DFT results

At the r2SCAN+rVV10 level, AlMe3 adsorbed on hydroxylated bixbyite In2O3(111), with 3.4 bridging OH per nm² (coverage 0.56 per nm², intact) (remark: at best metastable, as a reacted form is lower in r2SCAN+rVV10) shows a shortest bond from adsorbate Al to surface O of 1.84 Å and a largest change in Al-C bond length on adsorption of 0.114 Å.
According to r2SCAN on HSE06 geometries, Ga_Si in low quartz (SiO2) (charge +1, spin 1, about C1 symmetry, nucleus: Ga with 4 O at 1.74 to 1.93 Å, part of the defect, 1.89 Å from the atom with the most spin) (remark: HSE06, which gave the structure, may spread the hole too far; the isotropic part lacks core polarization; in a test radical the isotropic part was over 25% off the all-electron value) has an isotropic ⁶⁹Ga hyperfine coupling a of -77.6 MHz and an axial ⁶⁹Ga hyperfine coupling b (A∥ = a + 2b) of 1.48 MHz.
At the r2SCAN on HSE06 geometries level, Cr_Ga in monoclinic Ga2O3 (charge 0, spin 3/2, on the Ga site with 6 O at a mean 2.00 Å, about Cs symmetry, nucleus: Ga with 6 O at 1.94 to 2.08 Å, 3.08 Å from the atom with the most spin, mean of 2 alike) shows a quadrupole coupling eQVzz/h of ⁶⁹Ga of 10.3 MHz and a net spin on the atom (in its Voronoi cell) of 0.004 electrons.
At the RPBE on rescaled rev-vdW-DF2 geometries level, B in place of one Si atom 1.9 Å below the Si-terminated TaSi2(10-12) surface (B relaxes off the site) (remark: the same calculation in rev-vdW-DF2 missed its lab check on pure metals) shows a substitution energy (B taken from gaseous BH3 minus 3/2 H2, Si returned to solid Si) of 0.52 eV and a segregation energy (from the like site 4.2 Å deep, negative if this site is favored) of -0.16 eV.
At the r2SCAN level, an O atom (bonded to 1 In, 2 Ga and 1 Zn at 1.87 to 2.36 Å) in amorphous In-Ga-Zn oxide (In:Ga:Zn = 3:1:1) (defect-free, quenched sample 2) (remark: such values missed their lab check; a learned potential made the glass) shows a quadrupole coupling C_Q of ¹⁷O of 2.15 MHz and a field-gradient asymmetry η of 0.72.
According to rev-vdW-DF2, adsorbed SiF2CH3 on Ni–Si-terminated NiSi(010) (lattice constants ordered b < a < c) has a net Bader charge on the adsorbate of -0.11 e, a work function change on adsorption (one adsorbate per 1.16 nm²) of -0.10 eV and a highest harmonic wavenumber of the adsorbate of 3028 cm-1.
At the rev-vdW-DF2//r2SCAN+rVV10 level, the ligand transfer F* + SiCl4 → Cl* + SiFCl3, which hands Cl to a top Hf atom (originally bonded to 5 F and 3 O; already with 2 Cl in place of as many F; already 2.8 Å from its original site) on fluorinated monoclinic HfO2(-111), with 18.3 F per nm² (1.31 nm² cell) (remark: not checked against measurements; the starting surface has a lower form; the surface is metastable, as it has a lower form) shows an adsorption energy before reaction (negative if bound) of -0.37 eV, a reaction energy (from the separated reactants to the adsorbed products, before desorption) of -0.76 eV and a reaction energy (from the separated reactants to the separated products, in the surface's lowest form found) of -0.31 eV.
At the rev-vdW-DF2 level, CH3NH/Mo(321) (remark: this method missed its lab check) shows a formation energy (against CH4(g), NH3(g) and H2(g)) of -0.81 eV.
At the binary-encounter-Bethe (BEB) theory on Hartree-Fock orbitals with an ωB97M-V threshold level, gaseous GeEt2Cl2 (name: dichlorodiethylgermane) (remark: not checked against measurements) shows a total electron-impact ionization cross section at 100 eV of 19.2 Å², a total electron-impact ionization cross section at 200 eV of 14.9 Å², a total electron-impact ionization cross section at 500 eV of 8.61 Å² and a total electron-impact ionization cross section at 1000 eV of 5.18 Å².
According to HISS, As_Si–Se_Si in Si-I (net spin 0 μB at charge +1 and 1 μB at charge 0) (remark: from an extrapolated curve; such barriers missed their lab check, and real ones can be far lower) has a classical capture barrier from the configuration-coordinate curves (electron capture at charge +1) of 0.08 eV.
At the TASK level, tin substituting for gallium together with added hydrogen near the amorphous Al2O3/amorphous InGa3Zn2O8 interface (0.7 Å into the amorphous InGa3Zn2O8 from interface 1) (remark: one site in one model; a metastable level in HSE06; the same calculation in HSE06 missed its lab check) shows a transition level above valence band of amorphous InGa3Zn2O8 (+1/0) of 1.11 eV.
At the PBE0-D3(BJ)//ωB97X-D3(BJ) level, the gas-phase ion-pair formation e⁻ + GeCl2(OEt) → GeCl2⁻ + OEt⁺ (rearranged) + e⁻ (remark: not checked against measurements) shows a thermochemical threshold energy at 0 K of 6.54 eV.
At the scalar-relativistic MP2 level, an isolated pair of neutral Cr and Rb atoms (lowest electronic state found, relative to the separate atoms) (remark: not checked against measurements) shows an interaction energy (1.5 Å apart) of 16.44 eV, an interaction energy (1.6 Å apart) of 11.45 eV, an interaction energy (1.8 Å apart) of 5.697 eV and an interaction energy (2 Å apart) of 2.926 eV.
According to scalar-relativistic r2SCAN, an isolated system of one neutral bromine atom and one neutral thallium atom (lowest electronic state found, spin-unrestricted) has an expectation value of S² (1.4 Å apart) of 0.00, an expectation value of S² (1.5 Å apart) of 0.00, an expectation value of S² (1.6 Å apart) of 0.00, an expectation value of S² (1.8 Å apart) of 0.00, an expectation value of S² (2 Å apart) of 0.00 and an expectation value of S² (2.2 Å apart) of 0.00.
At the binary-encounter-Bethe (BEB) theory on Hartree-Fock orbitals with an ωB97M-V threshold level, gaseous Mo(CO)5 (name: pentacarbonylmolybdenum) (remark: not checked against measurements; its ionization threshold is unsure; Hartree-Fock's electronic state may differ from DFT's) shows a peak total electron-impact ionization cross section of 18.3 Å² and an electron energy at the peak of the ionization cross section of 89 eV.
At the RPBE//PBE0-D3(BJ) level, the gas-phase reaction Si3H8 → SiH3SiSiH3 + H2 (remark: not checked against measurements) shows a reaction enthalpy at 298 K of 208.8 kJ/mol.